According to r2SCAN+rVV10, the reaction O-H* + (O)2AlEt* → (O)3Al* + C2H6 (later ligand exchange; following O-H* + AlEt3 → O-AlEt2* + C2H6 and then O-H* + O-AlEt2* → (O)2AlEt* + C2H6; the grafted Al is bonded to two O and one OH of the surface) on α-phase Al<sub>2</sub>O<sub>3</sub>(0001) surface after hydroxylation, with an areal density of bridging OH of 15.3 nm⁻² (1.37 nm² slab cell) has a zero-point energy difference between transition state and initial state of -0.11 eV and a change in zero-point energy on reaction to the separated products of -0.02 eV.
At the r2SCAN+rVV10 level, the reaction O-Mn(EtCp)* + NH3 → O-Mn(NH2)* + EtCpH (co-reactant's ligand exchange; following O-H* + Mn(EtCp)2 → O-Mn(EtCp)* + EtCpH; the grafted Mn is bonded to one O and one OH of the surface) on hydroxylated (101) surface of α-cristobalite SiO<sub>2</sub>, 4.9 OH nm⁻², all single silanols (1.63 nm² slab cell) shows a ZPE contribution to the surface reaction barrier E<sub>a</sub>, referenced to the adsorbed reactant of -0.15 eV, a ZPE contribution to the saddle-point energy relative to the separated reactants of -0.05 eV and a zero-point vibrational energy (ZPVE) correction to the adsorption energy of the reactant before it reacts of 0.10 eV.
According to r2SCAN+rVV10, the ligand transfer F* + ZrCl4 → Cl* + ZrFCl3, which hands Cl to a top La atom (originally bonded to 9 F) on LaF3(0001) (1.33 nm² cell) has a zero-point energy contribution to the activation energy from the adsorbed state of -0.01 eV, a change in zero-point energy from the separated reactants to the transition state of 0.03 eV, a ΔZPE_ads (before reaction) of 0.04 eV and a ΔZPE of reaction (separated reactants → separated products) of 0.00 eV.
At the r2SCAN+rVV10 level, the reaction N2H4 → NHNH2* + H* (dissociative adsorption) on clean Pt(111) (1.07 nm² slab cell) (remark: its electronic state is in doubt) shows a ZPE contribution to the surface reaction barrier E<sub>a</sub>, referenced to the adsorbed reactant of -0.19 eV, a ZPE contribution to the saddle-point energy relative to the separated reactants of -0.09 eV, a zero-point vibrational energy (ZPVE) correction to the adsorption energy of the reactant before it reacts of 0.09 eV and a ZPE(product) − ZPE(separated reactants) of -0.04 eV.